When melilite-type Pb2ZnSi2O7 is calculated with DD-r2SCANH with spin-orbit coupling, the theoretical band gap is 5.04 eV.
We ran r2SCANh on triclinic BiSb31O48 (space group P1) and found that its theoretical band gap is 3.24 eV.